First-principles data

We ran DFT-PBEsol on TaNb$_3$AsP$_3$ (Cm, #8) (at a pressure of 15 GPa) and found that its DOS within ~0.2 eV of E$_F$ is 0.126 states/eV per atom.